## Mg2NF (space group I41/amd)
HSEsol results
calculated energy gap: 3.5 eV

## Ga4AlP3As2 (space group R3m)
DD-r2SCANH results
calculated max. energy gap near E$_F$: 2.177 eV
calculated HOMO-LUMO energy gap ΔE$_{HL}$: 2.177 eV

## rhombohedral NiF$_3$ (space group R$\bar{3}$, rhombohedral)
DFT (r2SCAN) results
E$_f$: -2.0 eV per atom

## rhombohedral Na$_2$PbMnCl$_6$ (space group R3, rhombohedral), neutral manganese on the chlorine site (MnCl) (site 2 of 2), 30-atom cell, from the pure elements
hybrid DFT (HSE06) results
E$_f$: 4.9 eV

## (001)-oriented orthorhombic Zr$_2$MoGe$_6$ surface (space group C222, orthorhombic), 13.7 Å film
DFT (r2SCAN) results
workfunction: 3.6 eV

## Ca2Pt3CuAs4 (space group P-4m2), neutral Cu-on-As antisite (site 1 of 3), 30-atom cell, from the pure elements
hybrid DFT (HSE06) results
remark: doubtful: it includes the strain energy of another functional's geometry
E$_f$: 0.5 eV

## tetragonal Ti$_8$MnCu$_3$ (space group P4/mmm, tetragonal), platinum-on-copper substitution (PtCu) (site 1 of 2), 1 in 12
SCAN+rVV10 results
remark: doubtful: it includes the strain energy of another functional's geometry
ΔE$_{sub}$: -2.2 eV

## TaWMo (space group Fmm2), (100) surface, 7.9 Å film
DFT-PBEsol results
workfunction: 4.2 eV

## Zr5Mo (space group P4/mmm), (110) surface, 7.0 Å film
DFT-PBEsol results
D(E) averaged from about 0.2 eV below to about 0.2 eV above E$_F$: 1.489 states/eV per atom

## (110)-oriented monoclinic RuFeP$_4$ surface (space group P2/m, monoclinic), 12.2 Å film
HISS results
remark: doubtful: it includes the strain energy of another functional's geometry
surface energy per unit area: 2.0 J m⁻²

## InBiO4 (space group P2/c), Ga substituting for In, 1 in 4
hybrid DFT (HSE06) results
remark: doubtful: it includes the strain energy of another functional's geometry
ΔE$_{sub}$: -0.2 eV

## HgSb$_2$, (110) film, about 10 Å thick, with As for the outermost Sb
DFT (r2SCAN) results
workfunction: 4.7 eV

## tetragonal FeCo$_4$Ga$_5$ (space group P4/mmm, tetragonal)
WC results
D(E) averaged from about 0.2 eV below to about 0.2 eV above E$_F$: 0.585 states/eV per atom
spin polarization near the Fermi level: -7.80 %
largest on-site spin moment: 0.130 μ_B

## Y2Pd5SiGe (space group P4mm)
MACE-MPA-0 (machine-learned potential) results
shear sound speed (polycrystalline): 2.241 km/s
elastic-constant Debye temperature T$_D$: 287.3 K

## BaIrO3 (space group P63mc), (10-10) surface, 9.9 Å film
hybrid DFT (HSE06) results
workfunction: 3.5 eV

## tetragonal Mn$_8$Co (space group I4/mmm, tetragonal)
DFT (r2SCAN) results
remark: not the ground state; doubtful
atomic volume: 10 A^3/atom